Fe3Co2Ir4 [C2/m]
functional: r2SCAN
per-atom electron population of the occupied Fe(3d) states: 6.5
occupied Fe 3d band center relative to the Fermi level: -3.49 eV
per-atom electron population of the occupied Co(3d) states: 7.7
occupied Co 3d band center relative to the Fermi level: -2.58 eV
per-atom electron population of the occupied Ir(5d) states: 8.0
occupied Ir 5d band center relative to the Fermi level: -3.48 eV

AcSi3N5 [P212121]
functional: r2SCAN
per-atom electron population of the occupied N(2p) states: 4.4
centroid of the occupied N 2p PDOS (E_VBM = 0): -3.19 eV

Sc6Ge2AsTe3 [C2/m]
functional: r2SCAN
per-atom electron population of the occupied Te(5p) states: 4.7
occupied Te 5p band center relative to the Fermi level: -3.84 eV

NbRu2Cu [P4/mmm]
functional: r2SCAN
per-atom electron population of the occupied Nb(4d) states: 4.1
occupied Nb 4d band center relative to the Fermi level: -3.11 eV
per-atom electron population of the occupied Ru(4d) states: 7.3
occupied Ru 4d band center relative to the Fermi level: -2.62 eV
per-atom electron population of the occupied Cu(3d) states: 9.6
occupied Cu 3d band center relative to the Fermi level: -3.34 eV

zinc-blende manganese(II) selenide
functional: r2SCAN
per-atom electron population of the occupied Mn(3d) states: 5.3
centroid of the occupied Mn 3d PDOS (E_VBM = 0): -2.36 eV
per-atom electron population of the occupied Se(4p) states: 5.1
centroid of the occupied Se 4p PDOS (E_VBM = 0): -2.40 eV

Fe3Al2Ge [P63/mmc]
functional: r2SCAN
per-atom electron population of the occupied Fe(3d) states: 6.9
occupied Fe 3d band center relative to the Fermi level: -2.45 eV
per-atom electron population of the occupied Al(3p) states: 2.3
occupied Al 3p band center relative to the Fermi level: -4.05 eV
per-atom electron population of the occupied Ge(4s) states: 1.4
occupied Ge 4s band center relative to the Fermi level: -9.54 eV

La3BiS6 [Cmc21]
functional: r²SCAN+rVV10
per-atom electron population of the occupied S(3p) states: 4.7
centroid of the occupied S 3p PDOS (E_VBM = 0): -1.72 eV

BaAg2SiTe2Se2 [C2]
functional: r²SCAN+rVV10
per-atom electron population of the occupied Ag(4d) states: 9.9
centroid of the occupied Ag 4d PDOS (E_VBM = 0): -4.67 eV
per-atom electron population of the occupied Ba(5p) states: 6.0
centroid of the occupied Ba 5p PDOS (E_VBM = 0): -14.21 eV
per-atom electron population of the occupied Si(3p) states: 2.4
per-atom electron population of the occupied Te(5s) states: 1.8

Y2AsSe [R-3m]
functional: r2SCAN
per-atom electron population of the occupied Y(4d) states: 2.0
per-atom electron population of the occupied As(4s) states: 1.5
occupied As 4s band center relative to the Fermi level: -11.53 eV
per-atom electron population of the occupied As(4p) states: 4.0
occupied As 4p band center relative to the Fermi level: -3.39 eV
per-atom electron population of the occupied Se(4p) states: 4.7

Rb6CdBr8 [Fm-3m]
functional: r²SCAN+rVV10
per-atom electron population of the occupied Rb(4p) states: 6.0
centroid of the occupied Rb 4p PDOS (E_VBM = 0): -8.86 eV
per-atom electron population of the occupied Cd(4d) states: 10
centroid of the occupied Cd 4d PDOS (E_VBM = 0): -6.50 eV
per-atom electron population of the occupied Br(4p) states: 5.8
centroid of the occupied Br 4p PDOS (E_VBM = 0): -0.60 eV

C16H17IO3 [P-1]
functional: r²SCAN+rVV10
per-atom electron population of the occupied C(2p) states: 2.8
centroid of the occupied C 2p PDOS (E_VBM = 0): -5.05 eV
per-atom electron population of the occupied H(1s) states: 0.7
centroid of the occupied H 1s PDOS (E_VBM = 0): -5.56 eV
per-atom electron population of the occupied O(2p) states: 4.4
centroid of the occupied O 2p PDOS (E_VBM = 0): -4.07 eV

La7Te [Cmcm]
functional: r2SCAN
per-atom electron population of the occupied Te(5p) states: 4.2
occupied Te 5p band center relative to the Fermi level: -4.01 eV

TiTaCo2Ir2Zn2 [P-4m2]
functional: r2SCAN
per-atom electron population of the occupied Ti(3d) states: 2.9
occupied Ti 3d band center relative to the Fermi level: -2.42 eV
per-atom electron population of the occupied Ta(5d) states: 4.1
occupied Ta 5d band center relative to the Fermi level: -3.31 eV
per-atom electron population of the occupied Co(3d) states: 7.9
occupied Co 3d band center relative to the Fermi level: -2.02 eV

La3Ni4In4 [Immm]
functional: r2SCAN
per-atom electron population of the occupied In(5s) states: 1.1
occupied In 5s band center relative to the Fermi level: -5.86 eV
per-atom electron population of the occupied In(5p) states: 2.2
occupied In 5p band center relative to the Fermi level: -2.68 eV

Nb3V(PO4)6 [P1]
functional: r²SCAN+U
per-atom electron population of the occupied Nb(4d) states: 2.5
centroid of the occupied Nb 4d PDOS (E_VBM = 0): -6.55 eV
per-atom electron population of the occupied V(3d) states: 3.0
centroid of the occupied V 3d PDOS (E_VBM = 0): -2.27 eV
per-atom electron population of the occupied P(3p) states: 1.0
centroid of the occupied P 3p PDOS (E_VBM = 0): -7.06 eV

Y4Ir2In5 [P2/m]
functional: r2SCAN
per-atom electron population of the occupied In(5p) states: 2.1
occupied In 5p band center relative to the Fermi level: -2.44 eV